Calculated properties

When a neutral As vacancy defect (VAs) (site 3 of 3) in tetragonal Ca₂Pt₃CuAs₄ [P4̄m2, No. 115] (30 atoms per supercell) is calculated with r²SCAN+SOC, the density of electronic states g(E) within roughly 0.4 eV on either side of the Fermi level is 0.412 states/eV per atom.
We ran PET-OMAD-S+D3(BJ) (machine-learned potential) on the (100) surface of RhAsTe [Pca21] (9.2 Å film) and found that its surface energy is 1.5 J/m2.
We ran HSE06 hybrid DFT on In replacing Ga (InGa) (next to 4 Sb) in triclinic Ga₄Al₂AsSb₅ [P1, No. 1] (on 1 of 12 sublattice sites) and found that its calculated widest band gap in the vicinity of the Fermi level is 1.047 eV and its calculated highest occupied to lowest unoccupied eigenvalue gap is 1.047 eV.
We ran DFT-LDA on tetragonal ordered HgS₀.₅Se₀.₅(110) [I4̄2d, No. 122] (8.5 Å thick) (remark: doubtful: it includes the strain energy of another functional's geometry) and found that its surface energy is 0.3 J/m2.
We ran GGA-PBEsol on a (0001) film of Co2Si3 (about 9 Å thick) and found that its a-axis lattice constant is 3.806 Å, its mean nearest-neighbor separation is 2.289 Å and its out-of-plane distance between the outermost atoms is 7.874 Å.
We ran DFT-LDA on a neutral Te vacancy defect (VTe) (3-fold site) in monoclinic LaZrTe₃ [C2/m, No. 12] (30 atoms per supercell) and found that its density of electronic states g(E) within roughly 0.4 eV on either side of the Fermi level is 0.628 states/eV per atom.
When Co2Pt2Ni5 [C2/m] is calculated with HISS, the calculated bandgap is 0.0 eV.
We ran r2SCAN meta-GGA on tetragonal indium monoarsenide(001) [P4₂/mnm, No. 136] (4.3 Å thick) and found that its electron affinity is 3.6 eV. Experimentally, InAs (zincblende, F-43m) has an electron affinity of 4.9 eV (298 K).
We ran r²SCAN+SOC on the (100) surface of Np [P4/nmm] (4.6 Å film) and found that its density of electronic states g(E) within roughly 0.2 eV on either side of the Fermi level is 3.254 states/eV per atom.
We ran HSE12s on the (110) surface of YSc2Ni3 [P4/mmm] (4.5 Å film) and found that its electron work function is 3.0 eV.
When a neutral Si vacancy defect (VSi) (10-fold site) in orthorhombic ordered Zr₀.₅Ti₀.₅Ge₀.₅Si₁.₅ [C222₁, No. 20] (pure-element reservoirs, 36-atom supercell) is calculated with r²SCAN+rVV10 (remark: doubtful: it includes the strain energy of another functional's geometry), the E_f is 1.7 eV.
When the (100) surface of IrSi [P21/c] (8.4 Å film) is calculated with optPBE-vdW, the density of electronic states g(E) within roughly 0.2 eV on either side of the Fermi level is 0.479 states/eV per atom.
When hexagonal ordered ScTe₀.₅Se₀.₅ [P6₃/mmc, No. 194] is calculated with r2SCAN meta-GGA, the density of electronic states g(E) within roughly 0.4 eV on either side of the Fermi level is 0.464 states/eV per atom.
We ran r²SCAN+rVV10 on Ir replacing Cr (IrCr) in A15 trichromium silicide (on 1 of 24 sublattice sites) and found that its substitutional energy is 0.4 eV.
When rhombohedral ordered Ba₀.₅Sr₀.₁₂₅Ca₀.₃₇₅Te [R3̄m, No. 166] is calculated with PET-MAD-S 1.6 (machine-learned potential), the E_f is -2.1 eV per atom.
We ran PET-OMAD-S (machine-learned potential) on the (11-20) surface of CaYCu2Ge2 [P-3m1] (6.3 Å film) and found that its surface energy is 1.4 J/m2.
We ran r²SCAN+rVV10 on a 2D sheet of monoclinic MnSnSe₄ [P2/m, No. 10] (1 ML) and found that its density of electronic states g(E) within roughly 0.2 eV on either side of the Fermi level is 0.131 states/eV per atom, its spin polarization ratio near the Fermi energy is 22.42 % and its largest single-site spin moment (m_max) is 3.392 μB.
We ran HSE06 hybrid DFT on a neutral Pb vacancy in Pb2CdS3 [P-3m1] (24-atom cell, from the pure elements) (remark: doubtful: it includes the strain energy of another functional's geometry) and found that its E_f is 2.5 eV.
We ran HSE06 hybrid DFT on a 2D sheet of monoclinic Ge₂ZrF₈ [C2/m, No. 12] (3-layer) (remark: doubtful) and found that its electron band mass is 2.88 m_e.
When W2Pt3Pd [Pmm2] is calculated with mBEEF, the density of electronic states g(E) within roughly 0.2 eV on either side of the Fermi level is 0.554 states/eV per atom.
When neutral Cd on the Zn site (CdZn) in orthorhombic ordered Cd₀.₇₅Zn₀.₂₅S₀.₅Se₀.₅ [Cmm2, No. 35] (pure-element reservoirs, 32-atom supercell) is calculated with PET-MAD-S 1.6 (machine-learned potential), the E_f is 0.3 eV.
We ran CHGNet 0.3.0 (machine-learned potential) on cubic LaPt(110) [Fm3̄m, No. 225] (16.8 Å thick) and found that its surface energy is 0.7 J/m2.
We ran HSE06 hybrid DFT on SrMg5 [P6/mmm] and found that its E_f is -0.1 eV per atom.
When monoclinic IrSb₂(010) [P2₁/c, No. 14] (9.8 Å thick) is calculated with HSE06 hybrid DFT, the electron work function is 4.8 eV.
We ran PET-OMat-S (machine-learned potential) on tetragonal ScSbSe [P4/nmm, No. 129] and found that its E_f is -1.1 eV per atom.
We ran r²SCAN+D3(BJ) on rhombohedral Y₄RuIr₂ [R3̄m, No. 166] and found that its density of electronic states g(E) within roughly 0.2 eV on either side of the Fermi level is 0.466 states/eV per atom.
We ran r2SCAN meta-GGA on In replacing Ca (InCa) (site 3 of 3) in wollastonite-type calcium metagermanate (on 1 of 6 sublattice sites) and found that its calculated widest band gap in the vicinity of the Fermi level is 3.090 eV and its calculated highest occupied to lowest unoccupied eigenvalue gap is 0.000 eV.
We ran r²SCAN+SOC on Zr3Pd2Zn [P4mm] and found that its density of electronic states g(E) within roughly 0.4 eV on either side of the Fermi level is 0.763 states/eV per atom.
We ran HSE06 hybrid DFT on monoclinic Y₆PSe₃S₂(010) [C2/m, No. 12] (17.7 Å thick) and found that its density of electronic states g(E) within roughly 0.2 eV on either side of the Fermi level is 0.350 states/eV per atom.
When triclinic ordered KYSiSe₀.₅S₃.₅ [P1, No. 1] is calculated with r2SCAN meta-GGA (remark: doubtful), the harmonic mean of the directional hole effective masses is 1.063 m_e.
When rhombohedral lanthanum gallium oxide is calculated with HSE06 hybrid DFT, the calculated widest band gap in the vicinity of the Fermi level is 5.472 eV and the calculated highest occupied to lowest unoccupied eigenvalue gap is 5.472 eV. In the lab, LaGaO3 (orthorhombic perovskite, Pnma) shows a band gap of 4.4 eV.
We ran r2SCAN meta-GGA on a neutral N vacancy defect (VN) in hexagonal HfZrSnN [P6̄m2, No. 187] (pure-element reservoirs, 32-atom supercell) (remark: doubtful) and found that its E_f is 3.6 eV.